{"compound": "the Σ37 (750)[001] symmetric tilt grain boundary in bcc Ta", "method": "r2SCAN meta-GGA", "closest Ta-Ta approach [Å]": 2.61}